According to r2SCAN+U and HSE06, BiCrO$_6$Ti in P4$_2$nm has a maximum polar-mode LO frequency ω$_{LO}$ of 731 1/cm.
At the r2SCAN+U level, FNaNiO$_4$S in C2/c shows a net spin moment of 0.0 μB per atom.
According to r2SCAN + SOC, electrons in K$_3$MoO$_7$P in C2/m (remark: The electrons are so heavy that they may hop rather than move in bands, which the calculation assumes) has a thermopower S with 1e+18 carriers/cm³ at 900 K of -778 uV/K, a thermopower S with 1e+19 carriers/cm³ at 900 K of -580 uV/K, a thermopower S with 1e+20 carriers/cm³ at 900 K of -381 uV/K and a thermopower S with 1e+21 carriers/cm³ at 900 K of -179 uV/K.
According to r²SCAN, Al$_4$As$_4$CdS in R3m (remark: signs depend on the cell's orientation) has a piezoelectric constant d15 of 1.0 pC/N, a piezoelectric constant d22 of 0.0 pC/N, a piezoelectric constant d31 of 0.0 pC/N and a piezoelectric constant d33 of -0.8 pC/N.
At the r2SCAN+rVV10 level, YAsS4 in P-1 shows a heat capacity per unit mass at constant volume and 298 K of 0.457 J/(g K).
According to r²SCAN, AlLa$_2$S$_6$Sc in P2$_1$/c (600 K) has a lattice heat conductivity of 1.4 W/m·K, a lattice thermal conductivity without isotope scattering of 1.4 W/m·K, a lattice thermal conductivity κ$_L$ for 100 nm grains of 1.2 W/m·K, a thermal diffusivity of the lattice of 0.74 mm²/s, an isochoric volumetric heat capacity of 1.86 MJ/(m³ K) and a mode-heat-capacity-weighted average anharmonic linewidth as a percentage of frequency of 5.8.
According to r2SCAN + SOC, C$_{16}$H$_8$Cl$_2$Cu$_2$N$_4$O$_2$ in P$\bar{1}$ (remark: The undoped crystal's own electrons and holes change the coefficient by 10 μV/K or more up to 10¹⁹ per cm³ at 300 K, up to 10²⁰ at 600 K and up to 10²¹ at 900 K, and the second set's often at heavier doping and lower temperature too. Those values hang on the gap, and on giving electrons and holes the same relaxation time. r2SCAN usually makes a gap too narrow. HSE06 gives these bands a gap of 0.80 eV; The holes are so heavy that they may hop rather than move in bands, which the calculation assumes) has an undoped conductivity-to-relaxation-time ratio in the third most conductive principal direction at 300 K of 0.0075 ×10¹⁸ per Ω m s, an undoped conductivity-to-relaxation-time ratio in the third most conductive principal direction at 600 K of 0.075 ×10¹⁸ per Ω m s and an undoped conductivity-to-relaxation-time ratio in the third most conductive principal direction at 900 K of 0.14 ×10¹⁸ per Ω m s.
At the r²SCAN level, BNaPt$_3$ in P6/mmm shows an electrical resistivity at 300 K of 8 uOhm cm.
At the r²SCAN level, AlNNd$_2$O$_3$ in I4mm shows a n$_o$ of 2.343 and a n$_c$ of 2.307.
At the r²SCAN level, Ce$_3$FeInS$_7$ in P6$_3$ (300 K) shows a lattice contribution to the thermal conductivity along a within one grain of size 100 nm of 0.60 W/m·K, an intragrain lattice thermal conductivity along b for a grain size of 100 nm of 0.60 W/m·K and a c-axis lattice thermal conductivity of a single 100 nm grain of 1.0 W/m·K.
According to r²SCAN, BCa$_3$N$_3$ in P6$_3$/m has a heat capacity per unit mass at constant volume and 298 K of 0.729 J/(g K).
According to r2SCAN + SOC, electrons in LiTa3O8 in C2/c has a thermopower S with 1e+18 carriers/cm³ at 600 K of -685 uV/K, a thermopower S with 1e+19 carriers/cm³ at 600 K of -487 uV/K, a thermopower S with 1e+20 carriers/cm³ at 600 K of -291 uV/K and a thermopower S with 1e+21 carriers/cm³ at 600 K of -109 uV/K.